First-principles data

At the r2SCAN level, an In atom (bonded to 5 O; to 6 O without the defect; 2.11 Å from the defect) at an O vacancy with one H 2.8 Å away (charge -1; as H on metal; the missing O was bonded to 4 In; the metals nearest to the vacant site are In at 1.8 Å, In at 2.1 Å, In at 2.1 Å, In at 2.6 Å and In at 3.7 Å) in amorphous In2O3 (remark: not checked against measurements; a learned potential made the glass; it may ionize in a larger cell; metals trap two of the electrons, and in HSE06 such forms are almost never as stable as charge +1; without the cell's charged background, about 0.2 eV higher per unit of positive charge; with the core hole its sign may differ) shows an In 1s binding energy shift without final-state effects, relative to the In average in the defect-free film of 0.64 eV and an In 1s binding energy shift without final-state effects, relative to the same atom in the absence of the defect of 0.35 eV. According to PBEsol on r2SCAN+rVV10 geometries, a short-circuited Mo(110)/HfO2(001)/Mo(110) capacitor with a polar Pca2_1 film (8 cation planes thick, bcc Mo strained to fit the film, abrupt single-domain model, polarization counted from cubic fluorite, with 1/2 H added for each outermost cation at its top interface, polarized away from the top interface) (remark: the same calculation in HSE06 missed its lab check) has an electron Schottky barrier height with polarization pointing away from the interface of 1.54 eV, a Schottky barrier for electrons ΦBn (P toward the contact) of 2.08 eV, a hole Schottky barrier height with polarization pointing away from the interface of 2.86 eV and a hole injection barrier at the electrode to which the polarization points of 2.33 eV. According to RPBE on r2SCAN geometries, potassium diffusing by the vacancy mechanism in RuTi [#221] (substitutional on the Ru site, paired with V_Ru) (remark: the same calculation in r2SCAN missed its lab check) has an activation energy for diffusion with a frozen-in vacancy concentration of 3.31 eV. According to rev-vdW-DF2, a freestanding 2H-phase WS2 monolayer with one S atom replaced by P under 2% in-plane biaxial compression (remark: depends on the cell's size; a carrier spreads over the cell; such values missed their lab check) has a (−1/0) level relative to the valence band maximum of 0.50 eV, a (−1/0) level's depth below the conduction band minimum of 1.37 eV and a CTL (0/-1) w.r.t. vacuum of -5.34 eV. At the r2SCAN on HSE06 geometries level, Co on Hf's site in HfZrO4 [Pc] (polar orthorhombic phase, Hf and Zr in alternate (001) planes, charge -2, spin 3/2, about C1 symmetry, nucleus: O with 2 Zr at 1.98 to 2.08 Å and 1 Co at 2.13 Å, 2.13 Å from the atom with the most spin, mean of 2 alike) (remark: in a test radical the isotropic part was over 25% off the all-electron value) shows an isotropic ¹⁷O hyperfine constant A_iso of -12.0 MHz and an anisotropic ¹⁷O hyperfine coupling constant b (A∥ = a + 2b) of -2.59 MHz. At the r2SCAN-D4//ωB97X-D3(BJ) level, the gas-phase dissociative electron attachment e⁻ + MgH(NEt2) → Mg(NEt2)⁻ + H (remark: not checked against measurements) shows an Eth (thermochemical, 0 K) of 1.95 eV. According to r2SCAN, the germanium–titanium complex (Ge_Zr–Ti_Zr) in m-ZrO2 (net charge -2 e) (remark: such values missed their lab check, which had only other elements) has an initial-state Zr 3d core-level shift ΔEB with respect to the perfect crystal for the atom at 3.1 Å from the defect centre of -0.29 eV and an initial-state Zr 3d core-level shift ΔEB with respect to the perfect crystal for the atom at 5.2 Å from the defect centre of -0.38 eV. At the r2SCAN on r2SCAN+rVV10 geometries level, a free-standing (001) film of 6 cation layers cut from polar orthorhombic (Pca21) HfO2 (polar axis c, 1×2 cell, with 2 × (OH⁻ added on the positive face and H⁺ added on the negative face), doped with 1 Mg for Hf and 1 O vacancy per 52 Å² cell, dopants in the outermost cation layer at the polarization's positive face) (remark: the same calculation in r2SCAN+rVV10 missed its lab check; the doped film is only metastable with the dopants in the middle; includes a lasting rearrangement of the host with the dopants in the middle; includes a rearrangement of a face with the dopants in the middle) shows an energy of segregation from the centre of the film (negative if favourable) of -0.106 eV per Mg. At the r2SCAN with half a core hole level, an O atom (neighbours Ga at 1.88 Å (which has 4 O), Ga at 2.01 Å (5 O), In at 2.16 Å (5 O), In at 2.45 Å (5 O); 1.63 Å from the defect) at an O vacancy (charge +2; the missing O was bonded to 2 In and 1 Ga; nearest metals In at 2.1 Å, Ga at 2.2 Å, In at 2.5 Å, In at 2.9 Å and In at 3.1 Å) in a-InGaO (In:Ga = 1:2) (remark: such values missed their lab check; a learned potential made the glass; includes a lasting rearrangement of the glass) shows an O K-edge XANES onset shift (same atom, with defect minus without) of 0.45 eV and an E_centroid(with defect) − E_centroid(without defect) for the same atom's O K-edge absorption of -0.19 eV. According to transition-state theory on RPBE with r2SCAN+rVV10's prefactor, a lone Sn ad-atom on Zn(0001) (remark: the same calculation in r2SCAN+rVV10 missed its lab check on barriers; only a scale, as the barrier is under 3 kT) has a hopping rate per path in the easiest direction at 25 °C of 3.2e+11 s⁻¹, a hopping rate per path in the easiest direction at 100 °C of 4.5e+11 s⁻¹, a hopping rate per path in the easiest direction at 250 °C of 6.7e+11 s⁻¹ and a hopping rate per path in the easiest direction at 400 °C of 8.3e+11 s⁻¹. According to HSE06-D3(BJ)//r2SCAN+rVV10, the reaction O-Cu(hfac)* + N2H4 → O-Cu(NHNH2)* + Hhfac (co-reactant's ligand exchange; following O-H* + Cu(hfac)2 → O-Cu(hfac)* + Hhfac; the grafted Cu is bonded to one O of the surface) on α-cristobalite SiO2(101) terminated by 4.9 non-geminal single silanol groups per nm² (surface cell area 1.63 nm²) (remark: not checked against measurements) has an adsorption energy of the reactant before it reacts (negative values mean binding) of -1.55 eV, an E_rxn (separated products vs. separated reactants) of 0.37 eV, a reaction energy at the most stable site found, from separated reactants to separated products of 0.22 eV, a reaction energy from separated reactants to adsorbed products, before desorption of 0.26 eV and an energy cost of desorbing the gaseous product from the surface of 0.12 eV. At the PBE0-D3(BJ)//ωB97X-D3(BJ) level, AlCl3 + PH3 → Al(PH2)Cl2 + HCl (gas-phase protonolysis) (remark: the same calculation in ωB97M-V missed its lab check on activation energies; the saddle lies below the separated products) shows a singlet TS enthalpy relative to isolated reactants (T = 298 K) of 65.0 kJ mol⁻¹. At the r2SCAN+rVV10 level, the band of the bend of NH bonded to Ga and Si (the lower in wavenumber of 2 such; one mode per cell) at the reacting site after the step N-H* + SiMe3(NMe2) → N-SiMe3* + HNMe2 on (NH2 + H)/GaN(10-10) at full coverage (one NH2 atop each surface Ga, one H atop each surface N) (1.0 nm² supercell) (remark: not checked against measurements; the product may have lower forms) shows an IR band intensity per simulation cell (electric field along the surface normal) of 2.9 km/mol. According to DD-PBE0 on HSE06 geometries, the fluorine–vacancy complex (F_O–V_O) in HfO2 [#29] (charge 0, spin 1/2, on the O site with 3 Hf at a mean 2.10 Å and the O site with 4 Hf at a mean 2.18 Å, about C1 symmetry, nucleus: Hf with 6 O at 2.09 to 2.23 Å, 3.33 Å from the atom with the most spin) (remark: the electron may be partly the host's own) has a ∫(ρ↑ − ρ↓) dV over the atom's Voronoi cell of 0.155 electrons. According to r2SCAN with a full core hole, an O atom (neighbours Ga at 1.88 Å (which has 4 O), In at 2.05 Å (4 O), In at 2.13 Å (5 O)) in a-InGaO (In:Ga = 1:1) (defect-free quenched configuration #7, spectral broadening 1 eV, measured ZnO peak used as the energy calibration standard) (remark: not checked against measurements; a learned potential made the glass) has an O K-edge absorption cross section at the 1st of 2 peaks of 1.28 Mb and an O K-edge XANES peak height (absolute cross section, 2nd of 2 peaks) of 0.78 Mb. According to PW6B95-D3(BJ)//ωB97X-D3(BJ), TaI5 + HBr → TaBrI4 + HI (gas-phase protonolysis) (remark: the same calculation in ωB97M-V missed its lab check on activation energies) has a singlet TS enthalpy relative to isolated reactants (T = 298 K) of 2.1 kJ mol⁻¹. At the r2SCAN on HSE06 geometries level, a substitutional copper impurity at the hafnium site in hafnon (HfSiO4) (charge -2, spin 1/2, about C2v symmetry, nucleus: O with 1 Si at 1.63 Å and 2 Hf at 2.11 to 2.30 Å, 4.49 Å from the atom with the most spin, mean of 2 alike) shows a ¹⁷O nuclear quadrupole coupling e²Qq/h of -2.84 MHz and a ∫(ρ↑ − ρ↓) dV over the atom's Voronoi cell of 0.006 electrons. According to HSE06, a C atom (bonded to 3 Si at 1.79 to 1.80 Å; 2.4 Å from the defect's centre; 1.0 Å into the 4H-SiC from the interface at the Si face (0001) of 4H-SiC) at a Si vacancy with added 2 H (charge -1; spin moment 1 μB; 3.4 Å into the 4H-SiC from the interface at the Si face (0001) of 4H-SiC) in a stack of SiO2 on the basal planes of 4H-SiC (remark: one small model of the interface) has a C IAO charge (ground state) of -1.22 e. According to r2SCAN, nitrogen in an interstitial position in zincblende GaAs [#216] (charge 0, C2v symmetry, local vibrational mode: the 2nd highest of 3) has an ω_harm of 685 cm⁻¹, a harmonic vibrational frequency (64-site supercell, single k-point) of 688 cm⁻¹ and a harmonic wavenumber after ¹⁴N → ¹⁵N isotopic substitution at the defect N atom of 664 cm⁻¹. According to r2SCAN ΔSCF on r2SCAN+rVV10 geometries, a C atom (in C12H29N3Ta; bonded to 3 H and C; one of 7 alike) of the adsorbed product of the step O-H* + Ta(NtBu)(NEt2)3 → O-Ta(NtBu)(NEt2)2* + HNEt2 on hydroxyl-terminated α-Al2O3(0001) at a bridging OH coverage of 15.3 nm⁻² (surface coverage 0.73 nm⁻²) (remark: not checked against measurements; the product may have lower forms) has a core-level C 1s binding-energy shift (relative to C bonded to 3 H and C in gaseous Ta(NtBu)(NEt2)3, C-C 1.53 Å) of -0.97 eV, an initial-state part of the C 1s shift (relative to C bonded to 3 H and C in gaseous Ta(NtBu)(NEt2)3, C-C 1.53 Å) of -0.43 eV and a final-state (screening) part of the C 1s shift (relative to C bonded to 3 H and C in gaseous Ta(NtBu)(NEt2)3, C-C 1.53 Å) of -0.54 eV. According to HSE06 ΔSCF on r2SCAN geometries, the aluminum–oxygen complex (Al_B–O_N) in h-BN [#194] (at the measured lattice, charge +1, atom: Al with 3 N at 1.74 to 2.01 Å and 1 O at 1.79 Å, part of the defect) (remark: such values missed their lab check, which had only other elements) has an Al 2p core-level binding energy shift relative to substitutional Al on the B site in charge state 0 of 2.11 eV. According to r2SCAN on HSE06 geometries, a substitutional molybdenum impurity at the titanium site in rutile TiO2 (charge 0, spin 1, about C2h symmetry, nucleus: Ti with 6 O at 1.93 to 2.00 Å, 3.59 Å from the atom with the most spin, mean of 2 alike) (remark: hardly checked against measurements for such a metal; in a test radical the isotropic part was over 25% off the all-electron value) has an A_iso(⁴⁷Ti) of -2.31 MHz and a ⁴⁷Ti anisotropic hyperfine coupling b (A∥ = a + 2b) of -0.33 MHz. At the r2SCAN+rVV10 level, the band of the scissor of CH2 bonded to C and Ir (mixed with the antisymmetric deformation of CH3 bonded to C; one mode per cell) at the reacting site before the step Et* + H* → C2H6 (earlier: C2H6 dissociates at a bond to H) on bare Ir(111) (1.0 nm² cell) (remark: not checked against measurements) shows an IR band intensity per simulation cell (electric field along the surface normal) of 0.0 km/mol. According to PBEsol on HSE06 geometries, an O vacancy with added H (charge +3; 1.2 Å into the amorphous HfO2 from the interface; nearest its centre are H at 0.0 Å, O at 1.0 Å and O at 1.8 Å) in a stack of a-HfO2/a-Al2O3 stack (remark: atoms' shifts narrowly missed their lab check; one small model of the interface; includes a wider rearrangement of the stack; atoms move off their sites; the passivant doesn't stay bonded at the defect) has a defect-induced ΔEB(O 1s) (initial state, one atom 3.5 Å from the defect center, higher of 2 distinct values there) of 0.61 eV, a defect-induced O 1s XPS binding energy shift in the initial-state approximation, averaged over the 2 atoms forming the lower-valued of 2 sets located 3.6 Å from the center of the defect of 0.27 eV and a defect-induced ΔEB(O 1s) (initial state, one atom 3.6 Å from the defect center, higher of 2 distinct values there) of 0.44 eV.